* K₂CuF₄ (potassium tetrafluorocuprate(II)) (space group #139): HSEsol (remark: not the ground state) highest spin magnetic moment among all atomic sites 0.830 μ_B
* HfTi2VO8 (space group Cmmm), -0.8% biaxial strain in the (010) plane: PBE highest spin magnetic moment among all atomic sites 0.827 μ_B
* Cr₂F₃Cl₃, two-dimensional structure, +2.4% uniaxial strain in its plane, at right angles to a shortest lattice vector: r²SCAN highest spin magnetic moment among all atomic sites 2.873 μ_B
* Mn₂P₂O₇ (manganous pyrophosphate) (space group #12), started as C2/m: r²SCAN highest spin magnetic moment among all atomic sites 4.566 μ_B
* Ti₂NiFeO₆ (space group #146): PBE highest spin magnetic moment among all atomic sites 3.663 μ_B
* NbW₂VS₈ (space group #156), +0.75% biaxial strain in the (0001) plane: vdW-DF2 highest spin magnetic moment among all atomic sites 0.859 μ_B
* Mn₂YRbO₆ (space group #187): PBE highest spin magnetic moment among all atomic sites 2.680 μ_B
* Ba3ScNiO6 (space group R-3c): r²SCAN highest spin magnetic moment among all atomic sites 1.040 μ_B